DFT results

crystal; space group; case; theory; result; experiment
Tl2LaAg2Te4; C2/m; -; r2SCAN+rVV10; "density 7.57 g/cm³; energy above competing phases 37 meV/atom; cohesive energy 3.48 eV/atom; states at Fermi level 0.43 per eV per atom"; -
Sc23GaAl40O96; C222; -; r2SCAN; "density 3.89 g/cm³; energy above competing phases 37 meV/atom; cohesive energy 6.65 eV/atom"; -
InWO4; P-3m1; -; r2SCAN; "density 5.48 g/cm³; energy above competing phases 72 meV/atom; cohesive energy 5.63 eV/atom"; -
LiMg2Zn; Fm-3m; -; r2SCAN; "density 2.82 g/cm³; energy above competing phases -21 meV/atom; cohesive energy 1.76 eV/atom; states at Fermi level 0.24 per eV per atom"; -
LiZr36; P-6m2; no spin; r2SCAN; "density 6.35 g/cm³; cohesive energy 5.50 eV/atom; states at Fermi level 0.768 per eV per atom"; -
Zn5Se4S; R3m; -; r2SCAN; "density 5.07 g/cm³; energy above competing phases 8 meV/atom; cohesive energy 2.91 eV/atom"; -
xenotime yttrium orthophosphate; -; -; r2SCAN+rVV10; "density 4.29 g/cm³; energy above competing phases -211 meV/atom; cohesive energy 6.57 eV/atom"; density = 4.27 g/cm³ (xenotime)
Gd2W4O15; P2_1/c; -; r2SCAN+rVV10; "density 6.40 g/cm³; energy above competing phases 47 meV/atom; cohesive energy 6.76 eV/atom"; -
Ba2TeBr2; P-3m1; -; r2SCAN; "density 4.59 g/cm³; energy above competing phases 20 meV/atom; cohesive energy 4.16 eV/atom"; -
CsC4O3N2H4Br; P21/c; -; r2SCAN; "density 2.59 g/cm³; energy above competing phases 80 meV/atom; cohesive energy 4.77 eV/atom"; -
Bi2Ge2S5; P-3m1; -; vdW-DF-cx; "density 5.84 g/cm³; energy above competing phases 43 meV/atom"; -
Ba7PdTa16O48; P31m; -; B3LYP; "density 6.81 g/cm³; energy above competing phases 34 meV/atom"; -
ZrBeB; P-6m2; -; r2SCAN; "density 5.24 g/cm³; energy above competing phases 19 meV/atom; states at Fermi level 0.35 per eV per atom"; -
NaPb7Sn8Te16; Cm; no spin; HSEsol; density 7.24 g/cm³; -
Ba2Ag5Al5; Cmmm; -; r2SCAN; "density 6.05 g/cm³; energy above competing phases 63 meV/atom; cohesive energy 3.28 eV/atom; states at Fermi level 0.35 per eV per atom"; -
Hg2TeS; I-42d; -; r2SCAN+rVV10; "density 7.80 g/cm³; energy above competing phases 35 meV/atom; cohesive energy 1.93 eV/atom; states at Fermi level 0.00 per eV per atom"; -